With TASK, we obtain for V_O + Cl near the interface of a-La₂O₃ on a-SiO₂ (0.5 Å into the amorphous La2O3 from interface 1) (remark: one site in one model; includes a wider rearrangement of the stack; its depth differs with its charge; the same calculation in HSE06 missed its lab check) a +1/-1 CTL referenced to the VBM of amorphous La₂O₃ of 2.64 eV.